Simulation summary

| crystal | space group | system | theory | nuclear quadrupole coupling constant C<sub>Q</sub> of ⁷³Ge [MHz] | site spin magnetisation (Voronoi-cell integration) [electrons] |
|---|---|---|---|---|---|
| rutile GeO2 | P42/mnm | Cu on Ge's site, charge -2, spin 1/2, about C2h symmetry, nucleus: Ge with 6 O at 1.79 to 1.93 Å, 3.44 Å from the atom with the most spin, mean of 4 alike | r2SCAN on HSE06 geometries | 37.1 | -0.002 |